Computed values

When monoclinic Re₃S₅Te (space group Cm) is calculated with optB86b-vdW, the density of states within about 0.4 eV of the Fermi level is 0.504 states/eV per atom.
We ran SCAN on tetragonal Ti₂AgAl₈ (space group P4/mmm) and found that its density of states within about 0.4 eV of the Fermi level is 0.393 states/eV per atom.
When hexagonal HfZr₂N₃ (space group P6̄m2) is calculated with HSE06 hybrid DFT, the density of states within about 0.4 eV of the Fermi level is 0.197 states/eV per atom.
When trigonal Ga₅AlSb₄As₂ (space group P3m1) is calculated with WC, the density of states within about 0.4 eV of the Fermi level is 0.082 states/eV per atom.
We ran DFT-LDA on NiCuP2 (space group P-3m1) and found that its density of states within about 0.4 eV of the Fermi level is 0.354 states/eV per atom.
When monoclinic TiMoS₄ (space group Pm) is calculated with r²SCAN+D3(BJ), the density of states within about 0.4 eV of the Fermi level is 0.548 states/eV per atom.
We ran HSE06 hybrid DFT on tetragonal SrTaO₃ (space group P4/mbm) and found that its density of states within about 0.4 eV of the Fermi level is 0.202 states/eV per atom, its shear modulus (Hill average) is 88.77 GPa, its Young's modulus (Hill average) is 230.5 GPa, its elastic constant C11 is 278.4 GPa, its elastic constant C12 is 152.5 GPa and its elastic constant C13 is 109.2 GPa.
When tetragonal Ti₄CuZn (space group P4/mmm) is calculated with GGA-PBEsol, the density of states within about 0.4 eV of the Fermi level is 0.912 states/eV per atom and the highest zone-centre vibration of the computed cell is 288.9 cm⁻¹.
We ran SOGGA11 on tetragonal TiRhCo₂ (space group P4/mmm) and found that its density of states within about 0.4 eV of the Fermi level is 1.471 states/eV per atom.
We ran TM on orthorhombic HfMoGe (space group Pnma) (+4.5% biaxial strain in the (100) plane) and found that its density of states within about 0.4 eV of the Fermi level is 0.506 states/eV per atom.
When MnZn3N (space group P4/mmm) is calculated with DFT-LDA, the density of states within about 0.4 eV of the Fermi level is 0.466 states/eV per atom, the spin polarisation near the Fermi level is -22.53 % and the largest spin moment on one atom is 2.365 μB.
We ran HSE06 hybrid DFT on monoclinic Pb₂Si₂CGe₃ (space group Cm) and found that its density of states within about 0.4 eV of the Fermi level is 0.082 states/eV per atom.
We ran r2SCAN meta-GGA on tetragonal Sc₄BiSb₃Se₄ (space group I4mm) and found that its density of states within about 0.4 eV of the Fermi level is 0.448 states/eV per atom.
We ran GGA-PBEsol on LaYIr2Al (space group C2) and found that its density of states within about 0.4 eV of the Fermi level is 0.618 states/eV per atom.
When orthorhombic Zr₃Ta₂Al (space group Cmmm) is calculated with MS-PBEl, the density of states within about 0.4 eV of the Fermi level is 1.136 states/eV per atom.
We ran GGA-PBEsol on TiN and found that its density of states within about 0.4 eV of the Fermi level is 0.406 states/eV per atom, its shear modulus (Hill average) is 205.8 GPa, its Young's modulus (Hill average) is 503.2 GPa, its elastic constant C11 is 664.4 GPa, its elastic constant C12 is 120.8 GPa and its elastic constant C44 is 170.7 GPa. Experiment gives it a shear modulus of 192 GPa (cubic), a Young's modulus of 440 GPa, a C11 of 625 GPa (cubic), a C12 of 165 GPa (cubic) and a C44 of 163 GPa (cubic).